HSE06 run on Li2CuH3 (C2/c) finished: computed minimum direct band gap = 3.09 eV, computed band-gap energy (incl. SOC) = 2.76 eV
HSE06 run on trigonal NpNaRbBr₆ (P-31c) finished: computed minimum direct band gap = 3.14 eV
HSE06 run on orthorhombic InSbTe₃ (Pnma) finished: computed minimum direct band gap = 1.21 eV, computed band-gap energy (incl. SOC) = 0.79 eV, computed direct gap Eg,dir with spin-orbit coupling included = 1.07 eV
HSE06 run on orthorhombic Al₂Na₃As₃ (Cmcm) finished: computed minimum direct band gap = 2.05 eV, computed band-gap energy (incl. SOC) = 2.05 eV
HSE06 run on Rb2CaPbF6 (Fm-3m) finished: computed minimum direct band gap = 6.32 eV, computed band-gap energy (incl. SOC) = 5.77 eV, computed direct gap Eg,dir with spin-orbit coupling included = 5.77 eV
HSE06 run on rhombohedral RuAcRa₂O₆ (R-3) finished: computed minimum direct band gap = 2.60 eV
HSE06 run on monoclinic VRb₂I₄Br₂ (C2/m) finished: computed minimum direct band gap = 1.09 eV
HSE06 run on monoclinic Cu₂KF₅ (C2/c) finished: computed minimum direct band gap = 4.61 eV
HSE06 run on orthorhombic SrGeN₂ (Pbca) finished: computed minimum direct band gap = 3.87 eV, computed band-gap energy (incl. SOC) = 3.87 eV
HSE06 run on Ba3Bi2WO9 (P-3c1) finished: computed minimum direct band gap = 2.76 eV, computed band-gap energy (incl. SOC) = 1.89 eV, computed direct gap Eg,dir with spin-orbit coupling included = 1.89 eV
HSE06 run on LuScCCl2 (P3m1) finished: computed minimum direct band gap = 1.91 eV, computed band-gap energy (incl. SOC) = 1.63 eV
HSE06 run on trigonal Np₂AcCs₃O₉ (P-3m1) finished: computed minimum direct band gap = 3.46 eV
r²SCAN+rVV10 run on triclinic C₁₁H₁₁CuNO₇ (P-1) finished: computed minimum direct band gap = 1.85 eV
HSE06 run on orthorhombic MgNaAsO₄ (Pnma) finished: computed minimum direct band gap = 5.63 eV, computed band-gap energy (incl. SOC) = 5.63 eV
HSE06 run on orthorhombic Al₁₀Si₂O₁₉ (Cmc2₁) finished: computed minimum direct band gap = 5.36 eV, computed band-gap energy (incl. SOC) = 5.33 eV
HSE06 run on monoclinic RhCa₂K₃O₆ (C2/m) finished: computed minimum direct band gap = 1.72 eV